First-principles data

Calculations on Cu-site Zn in CuCo₄Ti in #216 (on 1 of 4 sublattice sites) with PBEsol (remark: doubtful) yield a net spin moment of the cell of 14.57 μB.
Calculations on the (100) surface of FePt2Ni in I-4m2 (9.3 Å film) with HISS yield a density of states within about 0.2 eV of the Fermi level of 0.281 states/eV per atom, a spin polarisation near the Fermi level of -12.46 % and a largest spin moment on one atom of 3.655 μB.
Calculations on Mn-site Zn (4-fold site) in NiMn₅S₈ in #119 (on 1 of 10 sublattice sites) with PBEsol yield a substitution energy of -0.26 eV.
Calculations on In-site Sb in IGZO in #160 (on 1 of 4 sublattice sites) with r²SCAN yield a calculated widest gap near the Fermi level of 1.036 eV and a calculated gap between filled and empty levels of 1.036 eV. Experimentally, undoped InGaZnO4 (R-3m) has a band gap of 3.5 eV (single crystal).
Calculations on Zr-site Lu in cubic zirconium vanadate in #205 (on 1 of 4 sublattice sites) with r²SCAN yield a net spin moment of the cell of 1 μB and a largest spin moment on one atom of 0.061 μB.
With LDA (VWN), we obtain for Zr-site Hf in InNiRuZr in #216 (on 1 of 8 sublattice sites) a density of states within about 0.4 eV of the Fermi level of 0.669 states/eV per atom.
With HSE06, we obtain for the (1 0 0) face of Al₆AsSb₅ in #5 (thickness t = 19.3 Å) a calculated band gap of 1.21 eV.
Calculations on Ir-site Cu (site 2 of 2) in Ir₆MoV in #187 (doped with 5.56% copper) with r²SCAN+SOC yield a density of states within about 0.4 eV of the Fermi level of 0.566 states/eV per atom.
Calculations on GaAl₂CuIr₄ in #42 with r²SCAN+SOC yield a density of states within about 0.4 eV of the Fermi level of 0.384 states/eV per atom.
With r²SCAN, we obtain for a neutral Fe vacancy (site 2 of 4) in Fe15Pd in Pm-3m (32-atom cell) a density of states within about 0.4 eV of the Fermi level of 0.630 states/eV per atom, a spin polarisation near the Fermi level of -60.61 %, a net spin moment of the cell of 79.7 μB and a largest spin moment on one atom of 3.010 μB.
With r²SCAN, we obtain for a neutral vacant Se site (site 1 of 3) in a sheet of MoWSSe₃ (36-atom cell, chemical potentials of the pure elements) a formation energy of 2.67 eV.
With r²SCAN+SOC, we obtain for a neutral vacant Ba site in Ga₄InAu₃Ba₂ in #115 (cell size N_atoms = 30) a density of states within about 0.4 eV of the Fermi level of 0.482 states/eV per atom.
With MACE-MPA-0 (machine-learned potential), we obtain for Ir₆Hf₃ScY₂ in #71 (remark: doubtful: it relaxed to a cell whose proportions differ from the given one's by over 8%) a shear modulus (Hill average) of 23.20 GPa, a Young's modulus (Hill average) of 66.46 GPa, a highest zone-centre vibration of the computed cell of 262.2 cm⁻¹, an energy of mixing from ScHfIr2 and YHfIr2 in the I4/mmm structure of 2.541 meV/atom, a Poisson's ratio (Hill average) of 0.432 and a longitudinal speed of sound in a polycrystal of 3.686 km/s.
Calculations on the (112̄0) face of Ta₂CN in #156 (thickness t = 9.7 Å) with LDA yield a work function of 4.09 eV.
Calculations on the (0 0 1) face of Pb₂SeTe in #129 (thickness t = 12.6 Å) with HSE06 yield a mean distance to the nearest neighbour of 2.966 Å, a distance between the film's outermost nuclei of 9.515 Å and a shortest distance between two atoms of 2.852 Å.
With HSE06, we obtain for the (0 1 0) face of Ge₅S₂SeTe₂ in #8 (thickness t = 4.0 Å) a calculated band gap of 1.38 eV.
With OFR2, we obtain for a sheet of tin monosulfide in #36 (2-layer) an electron affinity of 3.20 eV. When SnS (Pnma) is measured, the electron affinity is 3.65 eV (single crystal, 300 K, XPS and IPES).
Calculations on Sn substituting for In (site 3 of 4) in In2AlP3 in P3m1 (1 in 16) with revTPSS yield a calculated widest gap near the Fermi level of 0.963 eV and a calculated gap between filled and empty levels of 0.000 eV.
Calculations on Ti-site Mn in Cu3Au-type Ir₃Ti (on 1 of 8 sublattice sites) with rMS-RPBEl (remark: doubtful) yield a substitution energy of 2.42 eV.
With PBEsol, we obtain for Ga-site Cd in GaNb₅Sb₂ in #15 (on 1 of 4 sublattice sites) a lattice constant a of 11.74 Å, a lattice constant b of 10.53 Å, a lattice constant c of 5.204 Å, a mean distance from the doped site to its 10 nearest neighbours of 2.805 Å and a change in volume per atom of 0.976 %.
With HSE06+BSE, we obtain for YAP (yttrium orthoaluminate) a refractive index at 589 nm with excitons of 2.030. In the lab, YAlO3 (Pnma) shows a refractive index of 1.95.
Calculations on Fe4Co5 in I4/mmm with PET-OMat-S (machine-learned potential) yield a lowest optical phonon at the zone centre (negative if imaginary) of 99.05 cm⁻¹.
Calculations on the (0 1 0) face of RhSbO₄ in #14 (thickness t = 9.2 Å) with HSE06 yield an ionization potential of 7.51 eV.
With GAM, we obtain for the (101̄1) face of Pd₄Rh in #166 (thickness t = 9.4 Å) a density of states within about 0.2 eV of the Fermi level of 2.087 states/eV per atom.
Calculations on Sc₄S₄Se in #2 with r²SCAN yield a calculated band gap of 0.00 eV.
Calculations on the (101) surface of SrAl2Te4 in P4/nbm (7.7 Å film) with HSE06 yield an ionization potential of 5.83 eV.
Calculations on Si-site As (site 2 of 3) in Ni₂VSi₃ in #160 (on 1 of 12 sublattice sites) with PBEsol yield a substitution energy of 0.77 eV.
With DD-PBE0, we obtain for GaSi3C3N in Pm a calculated band gap of 3.73 eV.
With HSE06, we obtain for the (0 1 0) face of Al₃Zn₂Y₃ in #63 (thickness t = 10.5 Å) a work function of 3.28 eV.
With AM05, we obtain for V2Mo2Al3 in R-3m (remark: doubtful: it includes the strain energy of another functional's geometry) a formation energy of -0.19 eV per atom.
Calculations on GaAg₂BS₄ in #82 with HISS yield a mean electron effective mass of 0.24 electron masses.
With HSE06, we obtain for Y-site Pt in AlB2-type yttrium diboride (on 1 of 18 sublattice sites) (remark: doubtful) a substitution energy of 1.97 eV.